Calculated properties

According to DFT (PBEsol), ordered Ge0.25Si0.75 (Fmm2) has a Debye temperature from elastic constants of 445.7 K.